At the optB88-vdW//rev-vdW-DF2 level, the elementary step CH<sub>2</sub>C(O)CC(CH)O* → CH<sub>2</sub>C(O)CCO* + CH* on Ir(211) at an O precoverage of 3.7 nm⁻² (1.09 nm² cell) (remark: the same calculation in rev-vdW-DF2 missed its lab check on clean surfaces' barriers) shows an energy barrier for the surface reaction from the adsorbed initial state of 1.37 eV, a reverse activation barrier from the separately adsorbed products of 1.41 eV and a difference in gas-referenced transition-state energy between the covered and clean surfaces (covered − clean) of 1.29 eV. At the RPBE//rev-vdW-DF2 level, the reaction H<sub>2</sub>* → 2 H* on Ru(0001) precovered with 1.9 hfac per nm² (1.59 nm² cell, hfac: hexafluoroacetylacetonate) shows an energy barrier for the surface reaction from the adsorbed initial state of 0.09 eV, a reverse activation barrier from the separately adsorbed products of 1.01 eV and a saddle-point energy with respect to the gaseous reactant of -0.15 eV. At the rev-vdW-DF2 level, the loss of one H atom from adsorbed RhH(CO)<sub>4</sub> to the Rh(111) surface, leaving Rh(CO)<sub>4</sub>* and H*, at a CO precoverage of 7.9 per nm² (1.01 nm² cell) (remark: this method missed its lab check on clean surfaces' barriers; a bond is so stretched that an adsorbate may be little more than its pieces; a ligand is bound by another atom than usual; a pose with a barely broken bond is lower; an adsorbed state may be short-lived; only an estimate, as no saddle converged) shows an energy barrier for the surface reaction from the adsorbed initial state of 0.16 eV. At the optB88-vdW//rev-vdW-DF2 level, SiH<sub>3</sub>CH<sub>3</sub>* → CH<sub>3</sub>* + SiH<sub>3</sub>* on Ni/Si-terminated NiSi(111) with 2.6 Si/nm² preadsorbed (1.16 nm² cell) (remark: the same calculation in rev-vdW-DF2 missed its lab check on clean surfaces' barriers) shows an energy barrier for the surface reaction from the adsorbed initial state of 1.56 eV, a reverse activation barrier from the separately adsorbed products of 2.30 eV and a saddle-point energy with respect to the gaseous reactant of 1.17 eV. At the r2SCAN+rVV10//rev-vdW-DF2 level, the loss of one F atom from adsorbed MoO<sub>2</sub>F<sub>2</sub> to the Mo(110) surface, leaving MoO<sub>2</sub>F* and F*, at a NH precoverage of 10.7 per nm² (1.12 nm² cell) (remark: the same calculation in rev-vdW-DF2 missed its lab check on clean surfaces' barriers; the layer rearranges into a higher form than its reference, and a lower one may exist; the barrier may be too high, as the path starts above the reactants' lowest state) shows an energy barrier for the surface reaction from the adsorbed initial state of 0.96 eV. At the optB88-vdW//rev-vdW-DF2 level, the reaction Hdmap* → dmap* + H* on Al-terminated NiAl(100) (Hdmap: 1-dimethylamino-2-propanol, dmap: 1-dimethylamino-2-propoxide) (remark: the same calculation in rev-vdW-DF2 missed its lab check) shows an energy barrier for the surface reaction from the adsorbed initial state of 0.10 eV and a saddle-point energy with respect to the gaseous reactant of -1.60 eV. According to rev-vdW-DF2, the reaction Ti(CH3CH(CH3)O)4* → Ti(CH3CH(CH3)O)3(CH3C(CH3)O)* + H* on Si-terminated C54-TiSi2(111) precovered with 17.6 Ti per nm² (1.82 nm² cell) (remark: this method missed its lab check on clean surfaces' barriers; an adsorbed state may be short-lived; the surface itself rearranges; only an estimate, as no saddle converged) has an energy barrier for the surface reaction from the adsorbed initial state of 0.41 eV. At the optB88-vdW//rev-vdW-DF2 level, the decomposition of chemisorbed or physisorbed AlClF<sub>2</sub> to surface-bound AlClF and F on Al/Ru-terminated RuAl(110) (remark: the same calculation in rev-vdW-DF2 missed its lab check; the top lies below the separated reactants or products) shows an energy barrier for the surface reaction from the adsorbed initial state of 0.52 eV and a saddle-point energy with respect to the gaseous reactant of -1.51 eV. According to rev-vdW-DF2, the reaction CF2CCHCCF* → CCCHCCF2* + F* on Al/Cu-terminated θ-CuAl2(101) (remark: this method missed its lab check; the surface itself rearranges) has an energy barrier for the surface reaction from the adsorbed initial state of 0.61 eV and a saddle-point energy with respect to the gaseous reactant of -3.21 eV. At the RPBE//rev-vdW-DF2 level, the reaction N(CH<sub>3</sub>)<sub>2</sub>* → CH<sub>3</sub>NCH<sub>2</sub>* + H* on Al-terminated D023-ZrAl<sub>3</sub>(110) shows an energy barrier for the surface reaction from the adsorbed initial state of 1.46 eV. At the rev-vdW-DF2 level, SiH<sub>2</sub>I<sub>2</sub>(ads) → SiHI<sub>2</sub>(ads) + H(ads) on MoSi<sub>2</sub>(112) (tetragonal, Si termination, F precoverage 14.5 nm⁻²) (1.24 nm² cell) (remark: this method missed its lab check on clean surfaces' barriers; the surface itself rearranges; an adsorbed state may be short-lived; the layer has a lower arrangement that the search missed; the layer rearranges into a higher form than its reference, and a lower one may exist; may include a further rebuilding of the surface) shows an energy barrier for the surface reaction from the adsorbed initial state of 1.27 eV.